First-principles data

According to HSE06, tetragonal Cs4MnS4 (space group P4_2/nmc, tetragonal) has a calculated band gap Eg of 0.95 eV.
According to r2SCAN, tetragonal Bi2Mg4Ni (space group I4/mcm, tetragonal) has an atomic volume of 22.2 Å3/atom.
According to r2SCAN shifted to the HSE06 gap, Sm3TaO7 (space group Cmcm) (remark: 4f levels left out) has an optical absorption edge at 1 μm⁻¹ (direct transitions only) of 5.45 eV, a calculated E_onset − Eg of 0.34 eV, an optical absorption edge at 10 μm⁻¹ (direct transitions only) of 5.89 eV, a direct contribution to the absorption coefficient at 589 nm of 0.00 per μm and an ideal solar cell efficiency for a 0.5 μm thick absorber with direct absorption only of 0.0 %.
At the r2SCAN level, tetragonal GePt6Sn (space group P4/mmm, tetragonal) shows a platinum 5d occupation number per atom of 9.0, a Pt 5d-band center vs. EF (occupied states) of -3.66 eV, a tin 5s occupation number per atom of 1.4, a Sn 5s-band center vs. EF (occupied states) of -8.50 eV, a tin 5p occupation number per atom of 2.4 and a Sn 5p-band center vs. EF (occupied states) of -5.69 eV.